## Ta3CdP2S2 in #187
r2SCAN results
calculated electronic band gap: 0.00 eV

## Co8Ir15Zn9 in P3m1
r2SCAN results
calculated electronic band gap: 0.00 eV

## PbScTe2 in R-3m
r2SCAN+rVV10 results
calculated electronic band gap: 0.00 eV

## NaLi10Ca4NbSi4S20 in #121
HSE06 results
calculated electronic band gap: 2.64 eV

## VMnP in Pnma
r2SCAN+rVV10 results
calculated electronic band gap: 0.00 eV

## In2SeS2 in #8
HSE06 results
calculated electronic band gap: 0.92 eV

## monoclinic NbO(PO4) in #14
HSE06 results
calculated electronic band gap: 4.10 eV

## TlYTeSe in P63mc
HSE06 results
calculated electronic band gap: 1.47 eV

## Co12Pt17 in #217
r2SCAN results
calculated electronic band gap: 0.00 eV

## MgWSiN4 in R3
HSE06 results
calculated electronic band gap: 3.92 eV

## Sn3O2F2 in #36
r2SCAN+rVV10 results
calculated electronic band gap: 1.04 eV

## Ba8NiTa16O24(PO3)(PO4)15 in R3
HSE06 results
calculated electronic band gap: 2.08 eV